formula	symmetry	system	theory	remark	result
wurtzite GaN	P6₃mc	Ga-site B adjacent to Ga-site Mn (BGa–MnGa), charge +2, spin 1, about Cs symmetry, nucleus: Ga with 4 N at 1.94 to 2.02 Å, 3.18 Å from the atom with the most spin, mean of 2 alike	HSE06 hybrid DFT	the isotropic part lacks core polarization	gallium-69 contact hyperfine constant 25.3 MHz; ⁶⁹Ga anisotropic hyperfine parameter b (A∥ = a + 2b) 1.60 MHz
amorphous Ga-Zn mixed oxide with a molar Ga-to-Zn ratio of 1:1	-	Zn atom (neighbours O at 1.92, 2.09 and 2.27 Å; nearest metal Zn at 2.65 Å; 3.43 Å from the defect) with the most spin in its sphere at an O vacancy holding one H (charge 0; as H on metal; the missing O was bonded to 2 Ga and 1 Zn; nearest metals Ga at 1.9 Å, Ga at 2.0 Å, Zn at 3.4 Å, Ga at 3.7 Å and Ga at 3.7 Å)	r2SCAN meta-GGA	a learned potential made the glass; this form is never the stable one in HSE06	N_s↑ − N_s↓ in the atom's PAW sphere 0.156 electrons; p-orbital spin population in the atom's PAW sphere 0.075 electrons; spin-up minus spin-down d occupation in the atom's PAW sphere -0.011 electrons
bare β-Ga2O3(010)	-	etch step SF4(g) → F (on 2 Ga) + SF3 (on 1 O) (SF4 breaking its S-F bond), 1.37 nm² cell	r2SCAN+rVV10	not checked against measurements; the surface is metastable, as it has a lower form	reaction energy from separated reactants to product -2.36 eV
one NO molecule on free-standing graphene with a single-ring six-atom vacancy cluster edged by 6 C-H groups (one H per rim carbon)	-	-	rev-vdW-DF2 on r2SCAN+rVV10 geometries	r2SCAN+rVV10 missed its lab check on the few such cases measured	adsorption energy E_ads in the physisorbed state (negative when bound) -0.185 eV
elementary step CH₃(ads) → CH₂(ads) + H(ads) on CoSi(100) terminated by both Co and Si, at CH₃ precoverage of 6.8 nm⁻²	-	1.17 nm² of surface per periodic cell	RPBE//rev-vdW-DF2	-	ΔE_TS relative to the clean surface (gas-phase reference for both) 0.92 eV
free-standing θ-Al₂O₃(010) slab (C2/m) with 10 cation layers	-	hkl in the 11.8 × 2.9 × 5.6 Å cell setting, 3 H₂O/64 Å² adsorbed on each face	r2SCAN+rVV10	not checked against measurements	cation Bader charge averaged over cation layer 1 on both sides (layer 1 = outermost) 2.49 e; cation Bader charge averaged over cation layer 2 on both sides (layer 1 = outermost) 2.51 e; cation Bader charge averaged over cation layer 3 on both sides (layer 1 = outermost) 2.50 e; cation Bader charge averaged over cation layer 4 on both sides (layer 1 = outermost) 2.50 e; cation Bader charge averaged over cation layer 5 on both sides (layer 1 = outermost) 2.50 e
rutile TiO2	P42/mnm	Ni on Ti's site, charge -2, spin 1, about D2h symmetry, nucleus: Ti with 6 O at 1.87 to 2.00 Å, 3.54 Å from the atom with the most spin, mean of 4 alike	PBEsol on HSE06 geometries	not checked against measurements	e²qQ/h of ⁴⁷Ti -21.0 MHz
amorphous Ga-Zn mixed oxide with a molar Ga-to-Zn ratio of 2:1	-	O atom (bonded to 3 Ga; to 4 Ga without the defect; 3.94 Å from the defect) at an O vacancy (charge +2; the missing O was bonded to 2 Ga and 1 Zn; nearest metals Ga at 1.9 Å, Ga at 2.2 Å, Zn at 2.5 Å, Ga at 3.4 Å and Ga at 3.5 Å)	LAK on r2SCAN geometries	such values missed their lab check; a learned potential made the glass	electric quadrupole coupling constant C_Q of the O-17 nucleus 3.94 MHz
AlN(10-10), with one NH2 on each top Al and one H on each top N	-	C atom (in C3H10AlN2O; bonded to 3 H and C; one of 2 alike) of the adsorbed product of the step N-AlMe(OiPr)* + N2H4 → N-Al(OiPr)(NHNH2)* + CH4 (earlier: AlMe2(OiPr) monomer binds at N-H and loses Me as CH4), coverage 1.08 per nm²	r2SCAN ΔSCF on r2SCAN+rVV10 geometries	its lab check passed, but had no case like this; the product may have lower forms	C 1s binding energy (referenced to the vacuum level of the adsorbate-free surface, calibrated to one measured line) 289.33 eV
4H-SiC	P63mc	C on Si's site next to P on Si's site, 4H polytype, charge 0, spin 1/2, on the quasi-cubic site of Si and the quasi-cubic site of Si, about C1 symmetry, nucleus: P with 4 C at 1.71 to 1.84 Å, part of the defect, 3.53 Å from the atom with the most spin	HSE06 hybrid DFT	this charge is never the stable one; the isotropic part lacks core polarization	³¹P principal hyperfine coupling constant (smallest in magnitude) -6.83 MHz; ³¹P hyperfine parameter A_yy (principal value of intermediate magnitude) -7.80 MHz; ³¹P HFC A_zz (principal value of largest magnitude) -8.78 MHz
monoclinic ZrO2	P21/c	C on O's site next to Ge on Zr's site, in its lowest form at each charge	HSE06 hybrid DFT	its two charges lie on unlike sites or axes; not checked against measurements	(+2/-2) charge transition level above the VBM at -1.5% hydrostatic volume change 3.340 eV; (+2/-2) charge transition level above the VBM at +1.5% hydrostatic volume change 3.350 eV; Fermi level above E_V at which the stable charge state changes between +2 and -2, with -2% biaxial strain in the (001) plane 3.480 eV; Fermi level above E_V at which the stable charge state changes between +2 and -2, with +2% biaxial strain in the (001) plane 3.293 eV; defect level E(+2/-2) − E_v, uniaxially stressed along [100] to -1% strain 3.396 eV; defect level E(+2/-2) − E_v, uniaxially stressed along [100] to +1% strain 3.280 eV
wurtzite AlN with Mg on 25% of the cation sites and Zr on 25% of the cation sites, with the dopants confined to every second basal plane	-	stress-free, Al24Mg12Zr12N48 cell	DFT-LDA	the same calculation in r2SCAN+rVV10 missed its lab check	electromechanical coupling coefficient k_t² 20.9 %